Crystal & Symmetry & Case & Theory & Result \\
\hline
Na3Ba24Ca46P47 & P31m, No. 157 & - & r2SCAN meta-GGA & net moment 0.00 μB/atom \\
Cs24Sn7As2Te22Se & P1 & no spin & HSEsol & volume 45.4 Å³/atom \\
NiV3O9 & P-1, No. 2 & - & r2SCAN meta-GGA & volume 14.2 Å³/atom \\
Cs2CrO4 & Cmc21 & - & r2SCAN meta-GGA & bulk modulus 22 GPa \\
Tm3Ni6Cu2 & Im-3m, No. 229 & - & r2SCAN meta-GGA & volume 14.7 Å³/atom \\
CuSbP2 & I-42d, No. 122 & - & r2SCAN+rVV10 & net moment 0.00 μB/atom \\
CsScO2 & P4/nmm, No. 129 & - & r2SCAN+rVV10 & net moment 0.00 μB/atom \\
AlMo3Si2(NH)2(OH)N6 & Cm & - & r2SCAN+D4 & volume 9.3 Å³/atom \\
HgCdZn2Ti9N8 & R3m, No. 160 & - & r2SCAN meta-GGA & volume 11.5 Å³/atom \\
TlBi8Ga14IrO36 & P2, No. 3 & - & r2SCANh & volume 13.3 Å³/atom \\
Hf8O15 & P1, No. 1 & - & r2SCAN meta-GGA & shear modulus 111 GPa; Young's modulus 283 GPa \\
B2TeF6 & P21, No. 4 & - & HSE06 hybrid DFT & calculated band gap 2.38 eV \\